crystal; system; functional; result
the transition state of the gas-phase protolysis Ru(CH2CHCH2)2(cod) + HCl → Ru(CH2CHCH2)(cod)Cl + CH3CHCH2; "singlet path, step 2 of 2; cod: 1,5-cyclooctadiene"; ωB97X-D3(BJ); "d(Ru–C) for the bond broken by the reaction 2.18 Å; Mayer bond order of the reaction's scissile Ru–C bond 1.34; d(H–Cl) for the bond broken by the reaction 2.46 Å; Mayer bond order of the reaction's scissile H–Cl bond 0.06; Ru-Cl internuclear distance for the bond formed in going from reactants to products 3.65 Å; Mayer bond order for the ruthenium–chlorine bond established in the course of the reaction 0.17"
transition state of the gas-phase protolysis Ru(CH2CHCH2)2(cod) + HCOOH → Ru(CH2CHCH2)(HCOO)(cod) + CH3CHCH2; "singlet path; cod: 1,5-cyclooctadiene"; ωB97X-D3(BJ); "length of the Ru-C bond being cleaved 2.07 Å; Ru–C Mayer BO (bond being broken) 1.99; length of the H-O bond being cleaved 1.28 Å; H–O Mayer BO (bond being broken) 0.41; forming Ru–O bond length 2.16 Å; Mayer bond order of the developing ruthenium–oxygen bond 0.46"
product complex of the gas-phase silylation Ru(CH2CHCH2)2(cod) + Si2H6 → Ru(CH2CHCH2)(SiH3)(cod) + SiH3CH2CHCH2; "singlet; cod: 1,5-cyclooctadiene"; ωB97X-D3(BJ); "d(Ru–C) for the bond broken by the reaction 2.19 Å; Mayer bond order of the reaction's scissile Ru–C bond 1.12; internuclear distance R(Si-Si) of the bond that undergoes scission 4.77 Å; Mayer BO for the Si-Si bond that undergoes cleavage 0.00; Ru-Si internuclear distance for the bond formed in going from reactants to products 2.42 Å; Mayer bond order for the ruthenium–silicon bond established in the course of the reaction 0.79"
an intermediate of the gas-phase protolysis RuCp2 + PH3 → Ru(PH2)Cp + CpH; singlet, whose only reacting bonds are the old Ru-C and the new Ru-P, off the path; ωB97X-D3(BJ); "d(Ru–C) for the bond broken by the reaction 2.13 Å; Mayer bond order of the reaction's scissile Ru–C bond 1.80; d(H–P) for the bond broken by the reaction 2.32 Å; Mayer bond order of the reaction's scissile H–P bond 0.09; Ru-P internuclear distance for the bond formed in going from reactants to products 2.37 Å; Mayer bond order for the ruthenium–phosphorus bond established in the course of the reaction 0.96"